Simulation summary

PET-MAD-S 1.6 (machine-learned potential) predicts that Be2TeSe (Cmmm) has a shear modulus (Hill average) of 33.21 GPa, a Young's modulus (Hill average) of 83.94 GPa, a highest zone-centre vibration of the computed cell of 536.0 cm⁻¹, an energy of mixing from BeSe and BeTe in the P42/mnm structure of 20.97 meV/atom, a Poisson's ratio (Hill average) of 0.264 and a longitudinal speed of sound in a polycrystal of 4.802 km/s.
PBEsol gives Mg6CuAg (I4/mmm) a volume of 19.3 Å³ per atom.
optB88-vdW gives Hg2Cd2S3Se (P3m1, no. 156) (remark: doubtful: it includes the strain energy of another functional's geometry) an energy of formation of -0.50 eV per atom.
TASK gives Mg2LaInSi (I4mm) a density of states within about 0.2 eV of the Fermi level of 0.482 states/eV per atom.